First-principles data

| formula | symmetry | theory | EPC constant λ calculated with r2SCAN |
|---|---|---|---|
| Ag₃Pt | Pm3̄m, #221 | linear response in r²SCAN | 0.12 |
| IrLaGe | I4₁md, #109 | linear response in r²SCAN | 0.37 |
| AlAgSr | P2₁3, #198 | linear response in r²SCAN | 0.27 |
| ZrSc | P4/mmm, #123 | linear response in r²SCAN | 0.79 |